DFT results

[r²SCAN] Mo in Im3̄m, #229, interstitial B paired with Ti substituting for Mo, cell with 108 lattice sites, defect–defect distance 4.81 Å, 1 bridging host atom, B 6-fold coordinated to Mo: change in the relaxation volume on pairing = 0.0 Å³, largest displacement of a host atom = 0.43 Å, Bader charge of Ti = 1.23 e, shortest Ti-Mo distance = 2.71 Å, displacement of Ti off the lattice site = 0.10 Å, Bader charge of B = -1.00 e
[r²SCAN] RuAl in Pm3̄m, #221, C-N interstitial pair, CsCl type structure, 108-site supercell, 3.61 Å apart, sharing 1 host neighbour, C beside 2 Al and 4 Ru, N beside 2 Al and 4 Ru: change in the relaxation volume on pairing = 0.0 Å³, largest displacement of a host atom = 0.44 Å, Bader charge of C = -1.53 e, shortest C-Al distance = 1.93 Å, Bader charge of N = -1.70 e, shortest N-Al distance = 1.82 Å